First-principles data

beta-silicon nitride in P6$_{3}$/m, substitutional gold on the silicon site (Au$_{Si}$), charge 0, spin 1/2, about C1 symmetry, nucleus: N with 2 Si at 1.68 to 1.70 Å and 1 Au at 1.95 Å, 3.27 Å from the atom with the most spin by r²SCAN on HSE06 geometries (remark: the ground state is unsure; in a test radical the isotropic part was over 25% off the all-electron value) -> ¹⁴N isotropic hyperfine coupling constant 7.52 MHz, ¹⁴N dipolar HFCC A$_{dip}$ (A∥ = A$_{iso}$ + 2A_dip) 5.81 MHz